First-principles data

1. hydroxylated monoclinic HfO2(-111) surface (2.3 terminal OH/nm², 2.3 bridging OH/nm²), surface Hf atom (bonded to 6 O, and to O of the adsorbate; 1.6 Å below the adsorbate-free surface's top heavy atom; one of 3 alike) beside intact adsorbed Mo(CO)6, 0.76 nm⁻² coverage: HSE06 ΔSCF on r2SCAN+rVV10 geometries (remark: its lab check passed, but had no case like this; its calibration, in a metal, may not carry over; a bond of the surface opens; less sure for a transition metal in a compound) core-level Hf 4f7/2 binding energy (from the vacuum level of the adsorbate-free surface, calibrated to one measured line) 21.41 eV
2. CCCCHO on Ru(10-11): rev-vdW-DF2 shortest bond from adsorbate C to surface Ru 2.03 Å, shortest bond from adsorbate O to surface Ru 2.11 Å, longest C-C bond length within the adsorbate 1.42 Å, C-H bond length within the adsorbate 1.10 Å, C-O bond length within the adsorbate 1.27 Å
3. slab model of the monoclinic Hf0.5Zr0.5O2 (010) surface (P21/c, free-standing, 6 cation layers), Hf/Zr alternating plane by plane, 1×2 in-plane cell, unpassivated: HSE06 on r2SCAN+rVV10 geometries (remark: not checked against measurements; the k-mesh can miss a band edge) electron affinity (from the bulk band edge, mean of both faces) 3.56 eV
4. gas-phase dissociative ionization e⁻ + MoCl(NMe2) → MoCl⁺ + NMe2 + 2 e⁻: PBE0-D3(BJ)//ωB97X-D3(BJ) (remark: not checked against measurements) thermochemical threshold energy at 0 K 11.06 eV
5. In-Ga-Zn oxide (amorphous, 1:1:4 metal atomic ratio), hydroxyl's H at interstitial H (charge -1; with two electrons trapped on metals): r2SCAN (remark: such values missed their lab check, which had only other elements; a learned potential made the glass; most sites may ionize in a larger cell; some sites aren't minima in HSE06; some sites include a lasting rearrangement of the glass; most sites are probably less stable than at charge +1) size of the quadrupole coupling C_Q of ²H (mean over 16 sites) 0.243 MHz, size of the quadrupole coupling C_Q of ²H (lowest of 16 sites) 0.156 MHz, size of the quadrupole coupling C_Q of ²H (highest of 16 sites) 0.295 MHz, scatter (1σ) of the size of the quadrupole coupling C_Q of ²H (over 16 sites) 0.046 MHz
6. gaseous SiH2FI, name: fluoroiodosilane: r2SCAN-D4//ωB97X-D3(BJ) (remark: not checked against measurements) adiabatic electron affinity 0.62 eV, anion vertical detachment energy 2.43 eV
7. substrate-free ZrO2 film with a thickness of 2 cation layers, cut parallel to the (001) plane of the polar Pca21 crystal, without surface passivation, polar axis along [001], surfaces designated by the film's polarization as cut: PBEsol on r2SCAN+rVV10 geometries (remark: not checked against measurements) energy of the crystal that it was cut from relative to the bulk monoclinic (P21/c) phase 52.3 meV per cation
8. oxygen interstitial (O_i) in a-In-Ga-Zn-O with In:Ga:Zn = 3:1:1, at a site where it rests at charge 0 as a peroxide ion, with O bonded to Ga at 1.95 Å, Zn at 2.14 Å, In at 2.30 Å, and O bonded to Zn at 2.09 Å, In at 2.26 Å, In at 2.43 Å: HSE06 (remark: a learned potential made the glass; not checked against measurements, and a related check on crystals missed; a single hole may be bound too weakly; one site in one model; includes a lasting rearrangement of the glass) effective correlation energy U -0.79 eV
9. fragmentation of a free FeO molecule into Fe⁺ + O⁻ by inelastic electron scattering: PBE0-D3(BJ)//ωB97X-D3(BJ) (remark: not checked against measurements; the double hybrid and the other functionals disagree; a ground state's spin is unsure) thermochemical threshold energy at 0 K 10.43 eV
10. Si3H8 adsorbed on the Co/Si-terminated CoSi(100) surface: optB88-vdW//rev-vdW-DF2 (remark: the same calculation in rev-vdW-DF2 missed its lab check on binding energies; an adsorbate has partly split; some starts fell apart, so it may be short-lived) harmonic free energy of adsorption at 10 Pa (200 °C) -1.70 eV, harmonic free energy of adsorption at 10 Pa (300 °C) -1.39 eV, harmonic free energy of adsorption at 10 Pa (400 °C) -1.08 eV
11. aluminum nitride (P63mc, #186), Holt-type inversion boundary lying in the (10-10) plane, after in-plane rigid-body translation from the ideal configuration: r2SCAN expansion normal to the fault 0.203 Å
12. α-cristobalite SiO2(101) with 4.9 NH2 per nm², reaction NH2* + aniline → NHPh* + NH3, 1.63 nm² cell, gas at 10 Pa: transition-state theory on r2SCAN+rVV10 (remark: not checked against measurements; the slab has a lower form; the surface is metastable, as it has a lower form) Arrhenius activation energy of desorption of the gaseous product (250 °C) 0.32 eV, log10 of the prefactor of desorption of the gaseous product in s⁻¹ (250 °C) 15.1, log10 of the rate constant of desorption of the gaseous product in s⁻¹ (250 °C) 12.0
13. Ge (Fd-3m) with Sb on 0.463% of the Ge sites (2.0×10²⁰ cm⁻³), periodic array of neutral dopants, at the undoped r2SCAN lattice, no spin-orbit coupling, conduction band edge taken at L: r2SCAN (remark: not checked against measurements) shift of the valence band edge on doping (aligned at the host's cores) -0.017 eV, spectral weight kept by the valence band edge 100 %, share of the valence band edge on Sb 0.6 %, shift of the conduction band edge on doping (aligned at the host's cores) -0.020 eV, spectral weight kept by the conduction band edge 100 %, share of the conduction band edge on Sb 0.9 %
14. molecular O2 interstitial defect in a-In2O3, at a void-edge site hosting molecular O2 (S = 1) at q = 0, neither O coordinated to a metal: HISS (remark: a learned potential made the glass; not checked against measurements, and a related check on crystals missed; one site in one model) effective correlation energy U 0.71 eV
15. indium gallium zinc oxide (R3m, #160), Sn incorporated on the Ga sublattice: DD-RSH-CAM (remark: a further charge may be stable; this method missed its lab check) highest stable charge 1 e, lowest stable charge 0.00 e
16. tantalum disilicide (10-11) surface (P6422, #181), outer planes as cut: Si/Si/Si/TaSi at depths of 0.0/0.1/0.7/1.2 Å: rev-vdW-DF2 (remark: not checked against measurements) work function 5.05 eV; vs experiment: TaSi2 (P6222): work function = 4.71 eV (298 K)
17. adsorbed SiH3 on a NiSi(111) surface terminated by nickel and silicon and already carrying 1.9 acetylacetonate ligands per square nanometer, 1.54 nm² cell, acac: acetylacetonate: RPBE//rev-vdW-DF2 (remark: the same calculation in rev-vdW-DF2 missed its lab check on clean surfaces) formation energy (against SiH4(g) and H2(g)) -0.26 eV
18. an isolated pair of neutral Kr and Tl atoms, lowest electronic state found, head-on collision, by centre-of-mass energy: scalar-relativistic LDA (remark: not checked against measurements; lacks spin-orbit coupling, which matters here) distance of closest approach (at 1 eV) 2.432 Å, distance of closest approach (at 3 eV) 2.169 Å, distance of closest approach (at 10 eV) 1.843 Å, distance of closest approach (at 30 eV) 1.541 Å, distance of closest approach (at 100 eV) 1.224 Å
19. reaction SiCH3* + H* → CH4* + Si* on Si-terminated Mo3Si(110): rev-vdW-DF2 (remark: this method missed its lab check) activation barrier from the separately adsorbed reactants 1.78 eV
20. In-Ga-Zn oxide (amorphous, 1:1:2 metal atomic ratio), O atom (bonded to 2 In and 2 Zn at 2.03 to 2.21 Å), pristine structure from quench run 1: LAK on r2SCAN geometries (remark: such values missed their lab check; a learned potential made the glass) quadrupole coupling C_Q of ¹⁷O 4.18 MHz
21. ion-pair production in the gas phase (e + MoF3Cl → MoF2Cl⁺ + F⁻ + e): B2GP-PLYP-D3(BJ)//ωB97X-D3(BJ) (remark: not checked against measurements) thermochemical threshold energy at 0 K 10.40 eV
22. amorphous In-Ga-Zn oxide (In:Ga:Zn = 2:1:1), Ga atom (bonded to 4 O at 1.80 to 1.93 Å) (the higher in coupling of 2 such), defect-free, quenched sample 6: r2SCAN with semicore states (remark: such values missed their lab check; a learned potential made the glass) quadrupole coupling C_Q of ⁷¹Ga 26.8 MHz
23. amorphous TiO2 film surface with an areal OH density of 4.1/nm², H2O adsorbed on a full inhibitor layer of 3-hexyne (bound by hexyne + H* → C6H11*; 2.7 per nm²), in-plane cell area 1.46 nm², pressure of the gas 10 Pa: transition-state theory on HSE06-D3(BJ)//r2SCAN+rVV10 (remark: r2SCAN+rVV10 missed its lab check on layers' densities and losses; one patch of a glass that a learned potential made) log10 of the equilibrium fractional coverage by the intact molecule, ignoring reactions (250 °C) -5.0
24. dimerized Ge(100)-(2×1) slab with one Ge–OH and one Ge–H bond per dimer (all Ge–OH on the same side of the row), band of the C-C stretch of CH3 bonded to C (mixed with the N-C stretch of CH3 bonded to N; rock of CH3 bonded to C; the lower in wavenumber of 2 such; one mode per cell) at the reacting site after the step O-H* + Hf(NEtMe)4 → O-Hf(NEtMe)3* + HNEtMe, in-plane cell area of 1.3 nm²: rev-vdW-DF2 (remark: the product may have lower forms) harmonic wavenumber 978 cm-1